First-principles data

We ran GLLB-SC on Hg2MgZnSe4 in C2, No. 5 and found that its theoretical band gap is 1.22 eV.

We ran optB88-vdW on La2Au4Zn2AlGa in C222 and found that its theoretical band gap is 0.00 eV.

We ran r2SCAN on HfTiSi2O8 in P3, No. 143 (at the lattice parameters of HfGeSi2O8) and found that its theoretical band gap is 4.90 eV.

We ran HSE06 on CdIn4P4S in R3m (+2% biaxial strain in the (0001) plane, other dimensions held) and found that its theoretical band gap is 1.16 eV.